Crystal	Space group	Method	Density [g/cm³]	Energy above competing phases [meV/atom]	Cohesive energy [eV/atom]	States at Fermi level [per eV per atom]
RbHf$_{4}$Cl$_{5}$	No. 13	r²SCAN+rVV10	6.74	42	5.05	0.04